1. ZnHfN2 (space group I41/amd): MVS m$_h$* (harmonic average over directions) 0.583 m_e
2. BeAg2I4 (space group I-42m): r2SCAN meta-GGA m$_h$* (harmonic average over directions) 0.645 m_e
3. NaLiMgTe$_2$ (space group P3m1, trigonal): DFT (PBEsol) m$_h$* (harmonic average over directions) 0.604 m_e, polycrystalline shear modulus in the Voigt-Reuss-Hill approximation 13.42 GPa, aggregate Young's modulus Y (VRH) 34.14 GPa, single-crystal elastic constant C11 49.57 GPa, single-crystal elastic constant C12 20.73 GPa
4. Mo4S7Se (space group Cm): r2SCAN+D3(BJ) m$_h$* (harmonic average over directions) 0.759 m_e
5. AuGaSe$_2$ (space group C2, monoclinic): DFT (PBEsol) (remark: doubtful) m$_h$* (harmonic average over directions) 1.406 m_e
6. Sn$_2$MgO$_2$Cl$_2$ (space group C2/m, monoclinic): r2SCAN+rVV10 m$_h$* (harmonic average over directions) 0.830 m_e
7. Hg2Be4S3Se3 (space group P3m1): r2SCAN+D4 m$_h$* (harmonic average over directions) 0.695 m_e
8. HgZn$_2$Se$_3$ (space group C2, monoclinic): TASK m$_h$* (harmonic average over directions) 0.506 m_e
9. CdZn3S3Se (space group R3m): r2SCAN+rVV10 m$_h$* (harmonic average over directions) 0.361 m_e
10. LaAlSe$_2$ (space group Pmn2$_1$, orthorhombic): r2SCAN meta-GGA m$_h$* (harmonic average over directions) 0.454 m_e
11. Ge$_4$Sn$_2$SeTe$_5$ (space group P3m1, trigonal): DFT (PBEsol) (remark: doubtful) m$_h$* (harmonic average over directions) 0.409 m_e
12. TaTe$_2$H (space group R3m, rhombohedral): rev-vdW-DF2 (remark: doubtful) m$_h$* (harmonic average over directions) 0.395 m_e
13. Sr$_2$ZnO$_2$ClBr (space group I4mm, tetragonal): PBEsol+U m$_h$* (harmonic average over directions) 0.803 m_e
14. Sr$_2$HfTe$_4$ (space group Pbam, orthorhombic): r2SCAN meta-GGA m$_h$* (harmonic average over directions) 0.395 m_e
15. Ca$_4$GeSe$_5$ (space group I4, tetragonal): DFT (PBEsol) m$_h$* (harmonic average over directions) 0.518 m_e, polycrystalline shear modulus in the Voigt-Reuss-Hill approximation 32.95 GPa, aggregate Young's modulus Y (VRH) 81.22 GPa, single-crystal elastic constant C11 113.5 GPa, single-crystal elastic constant C12 26.91 GPa
16. Ca$_3$AsF$_3$ (space group P2$_1$/m, monoclinic): BLYP (remark: doubtful) m$_h$* (harmonic average over directions) 0.876 m_e
17. CsKCa$_2$Sb$_2$ (space group P4mm, tetragonal): SCAN (remark: doubtful) m$_h$* (harmonic average over directions) 1.117 m_e
18. Mg2AsN3 (space group Cmc21): DFT (PBEsol) m$_h$* (harmonic average over directions) 1.287 m_e, polycrystalline shear modulus in the Voigt-Reuss-Hill approximation 70.17 GPa, aggregate Young's modulus Y (VRH) 179.8 GPa, Poisson's ratio (Hill) 0.281, polycrystalline longitudinal sound velocity 7.790 km/s
19. Au$_2$SiSe$_3$ (space group Cc, monoclinic): r2SCAN+SOC m$_h$* (harmonic average over directions) 0.620 m_e
20. Be$_2$Zn$_3$S$_2$Te$_3$ (space group R3m, rhombohedral): DFT (PBEsol) m$_h$* (harmonic average over directions) 0.283 m_e, polycrystalline shear modulus in the Voigt-Reuss-Hill approximation 30.42 GPa, aggregate Young's modulus Y (VRH) 78.36 GPa, single-crystal elastic constant C11 101.7 GPa, single-crystal elastic constant C12 42.00 GPa
21. MgCdSeTe (space group I212121): DFT (PBEsol) m$_h$* (harmonic average over directions) 0.305 m_e, polycrystalline shear modulus in the Voigt-Reuss-Hill approximation 13.62 GPa, aggregate Young's modulus Y (VRH) 37.01 GPa, Poisson's ratio (Hill) 0.358, polycrystalline longitudinal sound velocity 3.622 km/s
22. Rb$_2$P$_5$N (space group Fmmm, orthorhombic): r2SCAN meta-GGA (remark: doubtful) m$_h$* (harmonic average over directions) 0.469 m_e
23. Ba$_3$SSe$_2$ (space group C2/c, monoclinic): DFT (PBEsol) m$_h$* (harmonic average over directions) 0.492 m_e, polycrystalline shear modulus in the Voigt-Reuss-Hill approximation 23.73 GPa, aggregate Young's modulus Y (VRH) 59.92 GPa, Poisson's ratio (Hill) 0.263, polycrystalline longitudinal sound velocity 3.876 km/s
24. NaGeAs (space group P6$_3$mc, hexagonal): M11-L m$_h$* (harmonic average over directions) 0.433 m_e